Computed values

r2SCAN predicts that Ag1 Ga2 Mg6 [C2/m] has a CIELAB lightness of 93, an a* coordinate in CIELAB color space of -1, a CIELAB b* of -1 and a CIELAB chroma C* of 2.
r2SCAN predicts that Au1 Ca1 Cd1 [Pnma] has a CIELAB lightness of 83, an a* coordinate in CIELAB color space of -4, a CIELAB b* of -1 and a CIELAB chroma C* of 4.
r2SCAN predicts that Pb1 Sr1 [Cmcm] has a CIELAB lightness of 76, an a* coordinate in CIELAB color space of 0.00, a CIELAB b* of -3 and a CIELAB chroma C* of 3.
r2SCAN gives Mg2RuAl3 [P63/mmc] a CIELAB lightness of 80, an a* coordinate in CIELAB color space of -3, a CIELAB b* of 1 and a CIELAB chroma C* of 3.
r2SCAN gives Ag2 In6 Sn1 [C2/m] a CIELAB lightness of 91, an a* coordinate in CIELAB color space of 1, a CIELAB b* of 1 and a CIELAB chroma C* of 1.
r2SCAN predicts that Ag1 Cd3 Pd2 [P4/mmm] has a CIELAB lightness of 83, an a* coordinate in CIELAB color space of 4, a CIELAB b* of 18 and a CIELAB chroma C* of 19.
r²SCAN+rVV10 gives Bi2 Sn1 Y1 [P4/mmm] a CIELAB lightness of 82, an a* coordinate in CIELAB color space of 2, a CIELAB b* of 5 and a CIELAB chroma C* of 5.
r2SCAN gives Al3 Cu1 La3 [C2/m] a CIELAB lightness of 82, an a* coordinate in CIELAB color space of -1, a CIELAB b* of 0.00 and a CIELAB chroma C* of 1.
r2SCAN gives PdSe (palladium(II) selenide) [R3m] a CIELAB lightness of 81, an a* coordinate in CIELAB color space of 0.00, a CIELAB b* of 2 and a CIELAB chroma C* of 2.
r2SCAN gives Pd3Pt2 [I4/mmm] a CIELAB lightness of 89, an a* coordinate in CIELAB color space of 1, a CIELAB b* of 4 and a CIELAB chroma C* of 4.
r2SCAN gives Al1 Ge1 Sr1 [P-6m2] a CIELAB lightness of 69, an a* coordinate in CIELAB color space of -8, a CIELAB b* of -1 and a CIELAB chroma C* of 8.
r²SCAN+rVV10 predicts that H1 In1 K1 [R-3m] has a CIELAB lightness of 69, an a* coordinate in CIELAB color space of -5, a CIELAB b* of 2 and a CIELAB chroma C* of 6.
r2SCAN gives YCu2Sn2 [P4/nmm] a CIELAB lightness of 80, an a* coordinate in CIELAB color space of -3, a CIELAB b* of 1 and a CIELAB chroma C* of 3.
r2SCAN predicts that Mo3 Ta2 Ti2 [C2/m] has a CIELAB lightness of 79, an a* coordinate in CIELAB color space of 1, a CIELAB b* of 2 and a CIELAB chroma C* of 2.
r2SCAN gives Mg5PdIn6 [Immm] a CIELAB lightness of 91, an a* coordinate in CIELAB color space of -3, a CIELAB b* of -2 and a CIELAB chroma C* of 3.
r2SCAN gives ZrCo2Ge2 [I4/mmm] a CIELAB lightness of 72, an a* coordinate in CIELAB color space of -1, a CIELAB b* of 2 and a CIELAB chroma C* of 2.
r2SCAN gives Al5 Ge5 V2 [Cmcm] a CIELAB lightness of 80, an a* coordinate in CIELAB color space of -1, a CIELAB b* of 0.00 and a CIELAB chroma C* of 1.
r2SCAN predicts that Al4 Ni3 Ru1 [P4/mmm] has a CIELAB lightness of 76, an a* coordinate in CIELAB color space of -5, a CIELAB b* of 4 and a CIELAB chroma C* of 6.
r2SCAN predicts that Ag2 Ga2 Sr1 [I4/mmm] has a CIELAB lightness of 91, an a* coordinate in CIELAB color space of -2, a CIELAB b* of 5 and a CIELAB chroma C* of 6.
r2SCAN gives Cu3Si (tricopper silicide) [P6_3/mmc] a CIELAB lightness of 66, an a* coordinate in CIELAB color space of 13, a CIELAB b* of -16 and a CIELAB chroma C* of 20.
r2SCAN gives CrB-type YbSi a CIELAB lightness of 68, an a* coordinate in CIELAB color space of -5, a CIELAB b* of -1 and a CIELAB chroma C* of 5.
r2SCAN gives CaPd2In2 [P4/nmm] a CIELAB lightness of 88, an a* coordinate in CIELAB color space of -5, a CIELAB b* of 15 and a CIELAB chroma C* of 16.
r2SCAN predicts that In4 Mg2 Sc1 Sr1 [R-3m] has a CIELAB lightness of 82, an a* coordinate in CIELAB color space of -3, a CIELAB b* of 2 and a CIELAB chroma C* of 4.
r2SCAN predicts that Al1 B4 Nb1 [P6/mmm] has a CIELAB lightness of 77, an a* coordinate in CIELAB color space of 2, a CIELAB b* of 1 and a CIELAB chroma C* of 2.
r2SCAN gives HfNbMo4 [F-43m] a CIELAB lightness of 84, an a* coordinate in CIELAB color space of 0.00, a CIELAB b* of 0.00 and a CIELAB chroma C* of 0.00.
r2SCAN predicts that Fe4 Hf3 Sc1 [R-3m] has a CIELAB lightness of 76, an a* coordinate in CIELAB color space of 6, a CIELAB b* of 0.00 and a CIELAB chroma C* of 6.
r2SCAN gives Mg4 Pt3 Rh1 [I4/mmm] a CIELAB lightness of 85, an a* coordinate in CIELAB color space of 0.00, a CIELAB b* of 6 and a CIELAB chroma C* of 6.
r2SCAN predicts that Ag2 Sc1 Y1 [P4/mmm] has a CIELAB lightness of 70, an a* coordinate in CIELAB color space of 6, a CIELAB b* of 8 and a CIELAB chroma C* of 10.
r2SCAN predicts that In1 Rh1 Zn1 Zr1 [F-43m] has a CIELAB lightness of 75, an a* coordinate in CIELAB color space of 0.00, a CIELAB b* of -1 and a CIELAB chroma C* of 1.
r2SCAN predicts that SrPd5 [P6/mmm] has a CIELAB lightness of 82, an a* coordinate in CIELAB color space of 2, a CIELAB b* of 3 and a CIELAB chroma C* of 3.
r2SCAN predicts that Al2 Ti1 Zr1 [P4/mmm] has a CIELAB lightness of 75, an a* coordinate in CIELAB color space of 2, a CIELAB b* of 1 and a CIELAB chroma C* of 2.
r2SCAN gives Ir1 La4 Pd1 [P2_1/m] a CIELAB lightness of 78, an a* coordinate in CIELAB color space of 1, a CIELAB b* of 12 and a CIELAB chroma C* of 12.